DFT results

According to DFT (r2SCAN), the (311) surface plane of cubic MgLu2S4 (Fd-3m) has a surface energy of 0.85 J/m2.
At the DFT (r2SCAN) level, the (111) surface plane of G-phase Al12Mn shows a surface energy of 1.17 J/m2.
According to DFT (r2SCAN), the (110) surface of CrIr3 (Pm-3m) has a surface energy of 3.04 J/m2.
According to r2SCAN+rVV10, the (311) surface plane of cubic ordered In0.875Al0.125P (F-43m) has a surface energy of 1.07 J/m2.
At the r2SCAN+U+rVV10 level, the (311) surface of Rb2NaMoCl6 (Fm-3m) (remark: perhaps lowered by a distortion) shows a surface energy of 0.40 J/m2.
At the DFT (r2SCAN) level, the (110) surface plane of orthorhombic Al2Zn10Ca (Fmmm) shows a surface energy of 0.92 J/m2.
According to r2SCAN+rVV10, the (103) surface plane of orthorhombic Th5As4Se (Immm) has a surface energy of 1.31 J/m2.
At the DFT (r2SCAN) level, the (0001) surface of Fe3GaSi2 (P6/mmm) shows a surface energy of 2.04 J/m2.
According to DFT (r2SCAN), the (101) surface plane of tetragonal Ir4Fe3 (I4/mmm) has a surface energy of 2.61 J/m2.
According to DFT (r2SCAN), the (001) surface of MnIr2 (Cmcm) has a surface energy of 2.20 J/m2.
According to DFT (r2SCAN), the (101) surface plane of orthorhombic BaSi6ON8 (Imm2) has a surface energy of 2.06 J/m2.
At the r2SCAN+rVV10 level, the (112) surface plane of tetragonal Bi2AgY (P4/nmm) shows a surface energy of 0.77 J/m2.
According to DFT (r2SCAN), the (001) surface plane of orthorhombic CuPdCa (Imma) has a surface energy of 1.05 J/m2.
According to DFT (r2SCAN), the (101) surface plane of monoclinic SnPd3Mn2 (C2/m) has a surface energy of 1.33 J/m2.
According to DFT (r2SCAN), the (001) surface plane of monoclinic Al4SiO8 (C2/m) has a surface energy of 1.23 J/m2.
According to DFT (r2SCAN), the (001) surface of LiPd2Ag (I4/mmm) has a surface energy of 1.38 J/m2.
According to r2SCAN+rVV10, the (100) surface of Ag8Cd3HfGe4Te12Se4 (Cm) has a surface energy of 0.34 J/m2.
At the DFT (r2SCAN) level, the (11-2) surface plane of monoclinic Ir7Cr3 (C2/m) (spin-restricted) shows a surface energy of 2.58 J/m2.
According to r2SCAN+U, the (111) surface plane of double perovskite MoNiBa2O6 (remark: may be polar) has a surface energy of 1.55 J/m2.
At the DFT (r2SCAN) level, the (10-11) surface of Y3PtAg2 (P-3m1) shows a surface energy of 1.09 J/m2.
According to r2SCAN+rVV10, the (110) surface plane of tetragonal Cu2SeBr (I-42d) has a surface energy of 0.44 J/m2.
According to DFT (r2SCAN), the (013) surface of Sc4NiGe8 (Pmm2) (no spin) has a surface energy of 1.08 J/m2.
At the r2SCAN+rVV10 level, the (10-1) surface plane of monoclinic Sb2F7 (P21/m) shows a surface energy of 0.30 J/m2.
According to DFT (r2SCAN), the (010) surface plane of orthorhombic W2Ti3O12 (Pbcn) (remark: perhaps lowered by a distortion) has a surface energy of 0.72 J/m2.
According to DFT (r2SCAN), the (111) surface plane of tetragonal Mo5Ta7 (P4/mmm) has a surface energy of 2.90 J/m2.
According to DFT (r2SCAN), the (110) surface of USb (Pm-3m) has a surface energy of 0.63 J/m2.
According to r2SCAN+rVV10, the (001) surface plane of tetragonal AgHoTe2 (P-421m) has a surface energy of 0.51 J/m2.
According to DFT (r2SCAN), the (001) surface plane of orthorhombic Al5Ni2Ho (Immm) (spin-restricted) has a surface energy of 1.70 J/m2.
According to DFT (r2SCAN), the (100) surface of HfAu3 (Pmmn) has a surface energy of 1.39 J/m2.
At the DFT (r2SCAN) level, the (130) surface plane of orthorhombic Ba5B3O9Cl (C2221) shows a surface energy of 0.85 J/m2.
At the DFT (r2SCAN) level, the (102) surface of CdSiP2 (I-42d) shows a surface energy of 0.83 J/m2.
According to r2SCAN+rVV10, the (11-20) surface plane of hexagonal cadmium sulfide (P63mc) has a surface energy of 0.58 J/m2.